1. Au2NaAg5 (Cmmm): BEEF-vdW electronic DOS in a window of about ±0.4 eV centered on the Fermi energy 0.270 states/eV per atom
2. Sb (P4/mmm, tetragonal): GAM electronic DOS in a window of about ±0.4 eV centered on the Fermi energy 0.538 states/eV per atom
3. IrRhIn2 (P4/mmm): r2SCAN electronic DOS in a window of about ±0.4 eV centered on the Fermi energy 0.414 states/eV per atom, highest zone-center phonon frequency of the computed cell 205.8 cm-1, formation energy referenced to the Pm-3m phases of RhIn and IrIn -9.966 meV/atom
4. W8AlB3 (tungsten aluminum boride) (P422, tetragonal): HSE06 electronic DOS in a window of about ±0.4 eV centered on the Fermi energy 0.434 states/eV per atom, Hill shear modulus 154.3 GPa, Hill-averaged Young's modulus 400.1 GPa, highest zone-center phonon frequency of the computed cell 592.5 cm-1, ν_VRH 0.296, longitudinal acoustic velocity (polycrystalline average) 5.698 km s⁻¹
5. Mg2NbO3 (magnesium niobium oxide) (C2/m, monoclinic): HSE06 electronic DOS in a window of about ±0.4 eV centered on the Fermi energy 0.253 states/eV per atom
6. Cu4Ag4Ge (I4/mmm): optB88-vdW electronic DOS in a window of about ±0.4 eV centered on the Fermi energy 0.283 states/eV per atom
7. Sn2Pb9Si (tin lead silicide) (P3m1, trigonal): HSE06 electronic DOS in a window of about ±0.4 eV centered on the Fermi energy 0.194 states/eV per atom
8. intermetallic NiAu (R-3m, rhombohedral): r2SCAN+rVV10 electronic DOS in a window of about ±0.4 eV centered on the Fermi energy 0.763 states/eV per atom, degree of spin polarisation around EF -61.45 %, largest atomic spin magnetic moment 0.838 μ_B
9. Au1 Pt1 Si4 Sr2 Zn2 (C222, orthorhombic): PBEsol electronic DOS in a window of about ±0.4 eV centered on the Fermi energy 0.277 states/eV per atom, Hill shear modulus 53.17 GPa, Hill-averaged Young's modulus 134.4 GPa, highest zone-center phonon frequency of the computed cell 390.9 cm-1, formation energy referenced to the I-4m2 phases of SrAuZnSi2 and SrPtZnSi2 -5.313 meV/atom, ν_VRH 0.264
10. Zr4Ta4AgAu3 (I4mm): SOGGA electronic DOS in a window of about ±0.4 eV centered on the Fermi energy 0.808 states/eV per atom
11. S3 Se2 Te1 Ti3 (Cm, monoclinic): optB88-vdW electronic DOS in a window of about ±0.4 eV centered on the Fermi energy 0.391 states/eV per atom
12. As1 B5 N2 P1 Sb1 (Cm, monoclinic): BEEF-vdW electronic DOS in a window of about ±0.4 eV centered on the Fermi energy 0.059 states/eV per atom
13. Mg1 S4 Sn5 Te2 (P3m1, trigonal), cell parameters taken from Cd5MgS4Te2: PBEsol electronic DOS in a window of about ±0.4 eV centered on the Fermi energy 0.350 states/eV per atom
14. intermetallic MgZr2In (Cmmm, orthorhombic): LDA electronic DOS in a window of about ±0.4 eV centered on the Fermi energy 0.848 states/eV per atom
15. BaSrFe2O6 (barium strontium iron oxide) (Fm-3m, cubic): HSE06 electronic DOS in a window of about ±0.4 eV centered on the Fermi energy 0.086 states/eV per atom, degree of spin polarisation around EF 96.35 %, Hill shear modulus 101.4 GPa, Hill-averaged Young's modulus 251.3 GPa, highest zone-center phonon frequency of the computed cell 483.7 cm-1, largest atomic spin magnetic moment 3.682 μ_B
16. MgZr4Cu (P4/mmm): LDA electronic DOS in a window of about ±0.4 eV centered on the Fermi energy 0.823 states/eV per atom
17. Lu3ScHf2C4 (lutetium scandium hafnium carbide) (C2, monoclinic): PBEsol electronic DOS in a window of about ±0.4 eV centered on the Fermi energy 0.440 states/eV per atom, Hill shear modulus 94.15 GPa, Hill-averaged Young's modulus 227.8 GPa, highest zone-center phonon frequency of the computed cell 612.5 cm-1, formation energy referenced to the Immm phases of Sc2HfC2 and Lu2HfC2 4.632 meV/atom, ν_VRH 0.210
18. Ag1 Cu1 Hg1 Se2 Sn1 Te2 (C2, monoclinic): SOGGA electronic DOS in a window of about ±0.4 eV centered on the Fermi energy 0.168 states/eV per atom
19. intermetallic In3Bi2 (C2/m, monoclinic): r2SCAN electronic DOS in a window of about ±0.4 eV centered on the Fermi energy 0.383 states/eV per atom
20. intermetallic MoRu (Pmmn, orthorhombic): SG4 electronic DOS in a window of about ±0.4 eV centered on the Fermi energy 0.993 states/eV per atom, Drude ħω_p (rms average over x, y and z) 6.676 eV, direction-averaged ρλ 6.016 10⁻¹⁶ Ω m²
21. Ag2InSnSb2 (silver indium tin antimonide) (Cm, monoclinic): r2SCAN-L (remark: doubtful: the k-mesh, or the interpolation on it, may be too coarse) electronic DOS in a window of about ±0.4 eV centered on the Fermi energy 0.436 states/eV per atom
22. TiAlNb2O8 (titanium aluminum niobium oxide) (C222, orthorhombic): AM05 electronic DOS in a window of about ±0.4 eV centered on the Fermi energy 0.527 states/eV per atom
23. Mn3 Nb1 Ru3 Ta2 Ti3 (Cmm2, orthorhombic): PBEsol electronic DOS in a window of about ±0.4 eV centered on the Fermi energy 0.349 states/eV per atom
24. Al1 As2 Ga2 N1 (Cm, monoclinic): PBEsol electronic DOS in a window of about ±0.4 eV centered on the Fermi energy 0.103 states/eV per atom